ThCl2 in P-3m1 by rev-vdW-DF2 → formation energy from the elements -1.97 eV atom⁻¹
InS in C2/m by r2SCAN+rVV10 → formation energy from the elements -0.70 eV atom⁻¹; vs experiment: InS (Pnnm): formation enthalpy = -133.9 kJ/mol, or -0.6939 eV/atom (298 K)
RbAgCrO4 in P-3m1 by r2SCAN+rVV10 → formation energy from the elements -1.62 eV atom⁻¹
Sm3BiO7 in Cmcm by r²SCAN → formation energy from the elements -2.93 eV atom⁻¹
Ca2Pd2Si in Fdd2 by r²SCAN → formation energy from the elements -0.83 eV atom⁻¹
BaGe4 in I4/mmm by r²SCAN → formation energy from the elements -0.23 eV atom⁻¹
BaPtP in P-6m2 by optB86b-vdW → formation energy from the elements -1.09 eV atom⁻¹
Ir2BeGe2 in P-3m1 by r²SCAN → formation energy from the elements -0.24 eV atom⁻¹
CaAu2Zn3 in P6/mmm by r²SCAN → formation energy from the elements -0.48 eV atom⁻¹
ThNBr in P4/nmm by HSE06+D3 → formation energy from the elements -2.19 eV atom⁻¹
KCu4Sb2 in R-3m by r²SCAN → formation energy from the elements -0.17 eV atom⁻¹
RePS in P2_1/c by r²SCAN → formation energy from the elements -0.45 eV atom⁻¹
Hf5N4Se4 in P2/m by r2SCAN+rVV10 → formation energy from the elements -1.81 eV atom⁻¹
Na2LiI3 in Cmc2_1 by r2SCAN+rVV10 → formation energy from the elements -1.37 eV atom⁻¹
CaHg2P2 in P-3m1 by r²SCAN → formation energy from the elements -0.42 eV atom⁻¹
LiAlBr4 in P2_1/m by r²SCAN → formation energy from the elements -1.46 eV atom⁻¹
Pr2Rh2Cd in P4/mbm by r2SCAN+rVV10 → formation energy from the elements -0.58 eV atom⁻¹
Cs2PdBr6 in P-3m1 by rev-vdW-DF2 → formation energy from the elements -1.02 eV atom⁻¹
BaTeS2 in P-42_1m by r2SCAN+rVV10 → formation energy from the elements -1.31 eV atom⁻¹
CsSrAs in P4/nmm by HSE → formation energy from the elements -0.90 eV atom⁻¹
GeBr2 in Pnnm by optB86b-vdW → formation energy from the elements -0.54 eV atom⁻¹
ordered PdHg0.5Zn0.5 in P4/mmm by GGA-PBEsol → formation energy from the elements -0.42 eV atom⁻¹
HoCu2In in Fm-3m by r²SCAN → formation energy from the elements -0.38 eV atom⁻¹
KCO2(NO3) in Cm by r²SCAN → formation energy from the elements -1.14 eV atom⁻¹